Simulation summary

Compound	Space group	System	Method	Remark	Result
Sn2P3O10	Cm	on the lattice of Pb2P3O10	vdW-DF-C09	doubtful: the average over energy may be far from the value at the Fermi level itself, and can even change the other way	density of states within about 0.4 eV of the Fermi energy 0.229 states/eV per atom
HfZrTi6Mn4	I4/mmm	at 20 GPa	TM	doubtful: the average over energy may be far from the value at the Fermi level itself, and can even change the other way	density of states within about 0.4 eV of the Fermi energy 1.088 states/eV per atom
MnFe4Pt3	Pm	+2% biaxial strain in the (001) plane	BLYP	-	density of states within about 0.4 eV of the Fermi energy 0.992 states/eV per atom; highest spin moment of any atom 2.844 Bohr magnetons
Ti6NbAl5	P2/m	at 8 GPa	BLYP	-	density of states within about 0.4 eV of the Fermi energy 0.804 states/eV per atom
Mg3IrO6	R-3	+1% biaxial strain in the (0001) plane	DFT-LDA	-	density of states within about 0.4 eV of the Fermi energy 0.615 states/eV per atom
InB2P3	P63/m	-	DFT-LDA	-	density of states within about 0.4 eV of the Fermi energy 0.154 states/eV per atom
Ta2TiSi3C6	P3m1	+2% biaxial strain in the (11-20) plane	HLE17	doubtful: the average over energy may be far from the value at the Fermi level itself, and can even change the other way	density of states within about 0.4 eV of the Fermi energy 0.335 states/eV per atom
vanadium nitride	I4/mmm	on the lattice of MnN	DFT (PBEsol)	-	density of states within about 0.4 eV of the Fermi energy 0.834 states/eV per atom